First-principles data

Task: estimate the r2SCAN+rVV10 result for the reaction [C6H5S]* + MoCl5 → Cl* + [C6H5S]MoCl4 at a full inhibitor layer of benzenethiol (bound by PhSH + NH2* → C6H5S* + NH3; 3.4 per nm²), less one molecule per cell, on amorphous Si3N4 with 4.3 NH2 and 4.3 NH per nm² (1.16 nm² cell) (remark: not checked against measurements; its edge-sharing tetrahedra may be unusually reactive; one patch of a glass that a learned potential made; the slab has a lower form).
Answer: E(separated products) − E(separated reactants) -0.12 eV

Q: What does r2SCAN+rVV10//rev-vdW-DF2 give for SiI2N(C(CH3)(NCH3))(CH3) adsorbed on a silicon-terminated CoSi2(111) slab (remark: the same calculation in rev-vdW-DF2 missed its lab check)?
A: The formation energy referenced to gas-phase CH4, NH3, SiH4, HI and H2 is 0.54 eV.

Q: What does detailed balance with unit sticking on rev-vdW-DF2 give for Mo(110) with adsorbed CH2CHCCH (remark: this method missed its lab check on binding energies)?
A: The base-10 logarithm of the desorption rate constant in s⁻¹ at 200 °C is -33.0, the base-10 logarithm of the desorption rate constant in s⁻¹ at 300 °C is -23.9 and the base-10 logarithm of the desorption rate constant in s⁻¹ at 400 °C is -17.5.

Q: What does PBEsol on HSE06 geometries give for H at an interstitial site (H_i) in α-Al2O3 in R-3c (charge 0, spin 1/2, about S6 symmetry, nucleus: O with 4 Al at 1.85 to 1.97 Å, 4.23 Å from the atom with the most spin, mean of 6 alike) (remark: this charge is never the stable one)?
A: The ¹⁷O Fermi contact term is -2.02 MHz, the ¹⁷O anisotropic hfi parameter (A∥ − a)/2 is -0.37 MHz, the e²qQ/h for ¹⁷O is 2.18 MHz and the integrated spin magnetization in the atom's Voronoi volume is 0.002 electrons.

Task: estimate the r2SCAN with HSE06 band edges result for P at the O position (P_O) in tetragonal GeO2 (remark: the host's gap may be too narrow; this method missed its lab check).
Answer: acceptor ionization energy (0/-1) 3.56 eV and charge-state transition level (0/-1) under the CBM 0.19 eV

Task: estimate the RPBE ΔSCF on r2SCAN+rVV10 geometries result for a Si atom (bonded to 2 Cl, and to 2 Ru of the surface) of intact adsorbed SiCl2 on bare, unpassivated (110) RuAl (coverage 1.00 × 10¹⁴ cm⁻²) (remark: its lab check passed, but had no case like this; at best metastable, as a reacted form is lower).
Answer: EB(Si 2p3/2) (EF = 0, calibrated to one experimental line) 100.07 eV

Q: What does LAK on r2SCAN geometries give for an H atom (neighbours Ga at 1.62 Å (which has 3 O), Zn at 1.84 Å (4 O); nearest O at 2.54 and 2.70 Å) at an O vacancy holding one H (charge +1; as H on metal; the missing O was bonded to 1 In, 1 Ga and 2 Zn; nearest metals Ga at 1.9 Å, Zn at 2.0 Å, In at 2.1 Å, Zn at 2.6 Å and Ga at 3.5 Å) in a-InGaZnO4 (cooling rate 270 K/ps) (remark: such values missed their lab check, which had only other elements; a learned potential made the glass)?
A: The ²H QCC (C_Q) is 0.077 MHz and the quadrupole asymmetry parameter η is 0.13.

Task: estimate the transition-state theory on HSE06-D3(BJ)//r2SCAN+rVV10 result for the reaction SiH2Cl2(g) → SiH2Cl* + Cl* (dissociative adsorption) at two top atoms that surface each other across a trough (bare Si and bare Si) on otherwise H-covered Si(110) (1.25 nm² cell) (remark: r2SCAN+rVV10 missed its lab check on barriers; a lower path may exist).
Answer: log10 of the reaction rate per free site in s⁻¹ from the gas at 1 Torr and 400 °C 1.6, log10 of the reaction rate per free site in s⁻¹ from the gas at 1 Torr and 600 °C 1.7, log10 of the reaction rate per free site in s⁻¹ from the gas at 1 Torr and 800 °C 1.8, log10 of the reaction rate per free site in s⁻¹ from the gas at 1 Torr and 1000 °C 1.8, log10 of the rate constant in s⁻¹ from the adsorbed state at 400 °C 9.1 and log10 of the rate constant in s⁻¹ from the adsorbed state at 600 °C 9.7

Q: What does HSE06 give for P on Ca's site in CaF2 in Fm-3m (remark: the host's gap may be too narrow)?
A: The charge-state transition level (-1/-2) referenced to the VBM is 6.83 eV, the charge-state transition level (-1/-2) under the CBM is 2.61 eV, the charge-state transition level (-2/-4) referenced to the VBM is 7.91 eV and the charge-state transition level (-2/-4) under the CBM is 1.54 eV.

Task: estimate the rev-vdW-DF2 result for W in place of one Mo atom 1.5 Å below the Si-terminated Mo3Si(110) surface.
Answer: height of the tungsten atom over the uppermost atoms of the pristine surface -1.53 Å, off-centre displacement of the tungsten atom 0.00 Å, distance between W and the closest Mo atom 2.46 Å, distance between W and the closest Si atom 2.65 Å, Bader effective charge of W 0.10 e and maximal displacement magnitude among host atoms 0.02 Å

Q: What does ωB97X-D3(BJ) give for gaseous CrBr⁻ (septet, anion of: chromium monobromide) (remark: a ground state's spin is unsure)?
A: The Hirshfeld charge q(Cr) is -0.44 e, the Hirshfeld charge q(Br) is -0.56 e, the Hirshfeld spin population on the Cr atom is 5.89 and the Hirshfeld spin population on the Br atom is 0.11.

Q: What does LC-ωPBE-D3(BJ)/SMD//B3LYP-D4 with no outer waters and a literature proton hydration energy give for the aqueous conversion of TaO(OH)3(H2O)2, H2NSO3⁻ and H⁺ into Ta(H2NSO3)(OH)4(H2O) plus H2O (ligand, in any protonation state: sulfamate) (remark: not checked against measurements, and ωB97M-V/SMD's mean absolute error on binding constants is 8.1 log units)?
A: The decadic logarithm of Keq at 25 °C is 5.7.

Task: estimate the r2SCAN-D4//ωB97X-D3(BJ) result for the TaCl + Cl⁻ channel of DEA to gaseous TaCl2 (remark: not checked against measurements; includes a large, rough spin-orbit shift; a ground state's spin is unsure).
Answer: thermochemical onset at 0 K 1.88 eV

Q: What does PBEsol give for wurtzite AlN with Sc on 41.7% of the cation sites ((0001) film at -2% biaxial strain, one quasi-random Al28Sc20N48 cell) (remark: not checked against measurements)?
A: The unit-cell parameter a is 3.252 Å and the c-axis lattice parameter is 5.095 Å.

Q: What does PBEsol give for the band of the antisymmetric C-H stretch of CH2 bonded to C and N (2 modes per cell) at the reacting site after the step Ge-H* + Hf(NEtMe)4 → Ge-Hf(NEtMe)3* + HNEtMe on Ge(100)-(2×1), with one H on each dimer atom (1.3 nm² cell) (remark: not checked against measurements; the product may have lower forms)?
A: The integrated IR absorption intensity per cell, polarised along the surface normal is 21 km/mol.

Q: What does CCSD(T)//PBE0-D3(BJ) give for the gas-phase reaction BCl2(OiPr) → BCl2(OH) + propene (remark: not checked against measurements)?
A: The molar enthalpy of reaction, Δ_rH_m, at 298 K is 67.0 kJ/mol.

Q: What does HSE06 give for vanadium at the Si position in alpha-quartz SiO2 in P3221 (net magnetization 0 μB (q = +1), 1 μB (q = 0)) (remark: such energies were too low in their lab check)?
A: The vertical emission energy for radiative capture of an electron by the defect in charge state +1 is 3.67 eV, the Franck-Condon photoionization energy for electron release from charge 0 is 6.16 eV, the vertical photoluminescence energy for hole capture at charge 0 is 1.66 eV and the vertical absorption energy for exciting a valence band electron to the defect at charge +1 is 4.15 eV.

Q: What does r2SCAN+rVV10//rev-vdW-DF2 give for CCCCHO* dissociation to CCCCO* + H* at the (10-11) surface of ruthenium (remark: the same calculation in rev-vdW-DF2 missed its lab check)?
A: The intrinsic activation energy of the surface step, from the adsorbed reactant is 0.83 eV.

Q: What does r2SCAN give for a PKA on the C sublattice of SiC in F-43m (27.1 eV PKA bonded to 4 Si, 184-atom supercell, 0 K, recoil along [0.75 0.4 1], 54° from the direction to a bonded neighbor, impact parameter 1.0 Å relative to the C atom 2.9 Å ahead, single trajectory) (remark: not checked against measurements; run without spin, though a magnetic state lies lower)?
A: The stored energy of the relaxed damage is 11.53 eV.

Task: estimate the r2SCAN+rVV10 result for a freestanding (101)-oriented tetragonal ZrO2 (P42/nmc) thin film with a thickness of 5 cation layers (indexed in a 3.6 × 3.6 × 5.2 Å basis, double-sided HF adsorption, 1 per side per 45 Å² cell) (remark: not checked against measurements).
Answer: σ_surf along the 7.19 Å cell vector (tension-positive convention) 2.16 N/m, in-plane surface stress normal to the 7.19 Å lattice vector (positive = tensile) 3.11 N/m and absolute value of the shear surface stress τxy with x parallel to the 7.19 Å lattice vector 0.96 N/m

Task: estimate the one-shot HSE06 on r2SCAN+rVV10 orbitals and geometries result for a freestanding (100)-oriented rutile TiO2 (P42/mnm) film 6 cation layers thick ((2×2) surface cell, 3 × (O → NH) substitution per face per 54 Å²) (remark: not checked against measurements; these methods wrongly put other TiO2 phases below rutile).
Answer: energy relative to the bulk rutile (P42/mnm) phase and free NH3 and H2O at 0 K 470.4 meV per cation

Task: estimate the r2SCAN with half a core hole result for an O atom (neighbours Zn at 1.95 Å (which has 5 O), Zn at 1.98 Å (4 O), Zn at 2.07 Å (5 O), In at 2.24 Å (6 O)) in amorphous InZnO_x (In/Zn = 1/1) (undefected host, quenched structure no. 2, broadening width 1 eV, energies corrected to reproduce the experimental peak in ZnO) (remark: not checked against measurements; a learned potential made the glass).
Answer: peak absorption cross section at the oxygen K edge (1st peak out of 2) 0.95 Mb and O K-edge XAS intensity at the top of peak 2 of 2 (as a cross section) 1.30 Mb

Task: estimate the r2SCAN+rVV10//rev-vdW-DF2 result for surface-bound CH3I on silicon-terminated tetragonal MoSi2(112) (remark: the same calculation in rev-vdW-DF2 missed its lab check).
Answer: adsorption energy (negative values indicate binding) -0.58 eV and reaction energy to form it from the gases CH4, HI and H2 0.15 eV

Task: estimate the r2SCAN+rVV10 result for polar orthorhombic (Pca21) Hf0.5Zr0.5O2 with Gd on 6.25% of the cation sites and compensating vacancies on 1.56% of the O sites ((111) film at -2% biaxial strain, one quasi-random Hf15Zr15Gd2O63 cell) (remark: not checked against measurements).
Answer: unit-cell parameter a 5.217 Å, b-axis lattice constant 5.026 Å and c-axis lattice parameter 5.074 Å

Q: What does RPBE//rev-vdW-DF2 give for CCHNCC(a) → CCHNC(a) + C(a) on the nickel (111) surface (remark: not checked against measurements)?
A: The reaction energy with each species adsorbed separately is 0.43 eV.

Q: What does RPBE//rev-vdW-DF2 give for cyclo[CCCHCHCHCH] adsorbed on Rh(211) (remark: the same calculation in rev-vdW-DF2 missed its lab check)?
A: The reaction energy of formation from gaseous CH4 and gaseous H2 is 7.54 eV.

Task: estimate the HISS result for the Sc-H pair (Sc_Hf–H_i) in monoclinic HfO2 in P21/c (net magnetization 1 μB (q = +1), 0 μB (q = 0)) (remark: such values missed their lab check).
Answer: vertical emission energy for radiative capture of an electron by the defect in charge state +1 4.24 eV

Task: estimate the scalar-relativistic r2SCAN result for an isolated pair of neutral Kr and Ru atoms (lowest electronic state found, spin-unrestricted).
Answer: net number of unpaired electrons at 0.9 Å 0.00, net number of unpaired electrons at 1 Å 0.00, net number of unpaired electrons at 1.1 Å 2, net number of unpaired electrons at 1.2 Å 2, net number of unpaired electrons at 1.3 Å 2 and net number of unpaired electrons at 1.4 Å 2

Q: What does r2SCAN+rVV10//rev-vdW-DF2 give for the Ir(CH2CHCH2)3* + O* → Ir(CH2CHCH2)2* + CH2CH(CH2)O* step on the (111) surface of Ir (remark: this method puts whole depositions too far uphill)?
A: The reaction energy with each species adsorbed separately is -3.05 eV.

Task: estimate the DD-r2SCAN result for Cd at the Al position (Cd_Al) in wurtzite AlN (net magnetization 1 μB (q = 0), 0 μB (q = -1)).
Answer: configuration-coordinate difference ΔQ between the q = 0 and q = -1 equilibrium geometries 1.52 amu^½ Å and largest single-atom relaxation between charge states 0 and -1 0.12 Å

Q: What does r2SCAN+rVV10 give for trimethyl indium adsorbed on the bare (100) facet of MgO (molecular adsorption, coverage 0.71 nm⁻²)?
A: The surface preparation energy (distortion to the adsorption geometry) is 0.18 eV, the ΔE_def of the adsorbate is 0.21 eV, the interaction energy between the distorted adsorbate and distorted surface is -1.70 eV and the non-local dispersion part of the adsorption energy is -0.40 eV.

Q: What does rev-vdW-DF2 give for the elementary step cyclo[C(CH2CH3)(SiCl2)CHCHCHCH]* → C5H4Et* + SiCl2* on IrSi(011) (Si termination, cell axes b < a < c)?
A: The C–Si distance in the transition state, breaking bond is 2.34 Å, the ν‡ (magnitude of the imaginary frequency, fixed slab) is 205 cm-1, the net adsorbate charge at the transition state from Bader analysis is -0.58 e and the E_ZPE(TS) − E_ZPE(IS) is -0.03 eV.